DFT results

a mean-field microkinetic model on optB88-vdW//rev-vdW-DF2 (worse than guessing on published processes) predicts that Rh thermal ALD process [RhCl(PF3)2]2/HCHO on Rh(111) (doses: 10 Pa for 2 s then 100 Pa for 10 s, with 5 s purges) (remark: this model missed its lab check; no growth of Rh; that may be false, as this functional puts deposition too far uphill) has a net growth per cycle (GPC) of Rh at 100 °C of 0.14 atoms/nm².

a mean-field microkinetic model on optB88-vdW//rev-vdW-DF2 (worse than guessing on published processes) predicts that the RhCp(C2H4)2/SiH4 thermal ALD process for RhSi on Si-terminated RhSi(011) (MnP type, b < a < c setting) (doses: 10 Pa for 2 s then 100 Pa for 10 s, with 5 s purges) (remark: this model missed its lab check; the model has no sink for the precursor's carbon, so any that stays limits growth; self-limited growth) has a net growth per cycle (GPC) of Rh at 400 °C of 5.0 atoms/nm² and a net growth per cycle (GPC) of Si at 400 °C of 6.7 atoms/nm².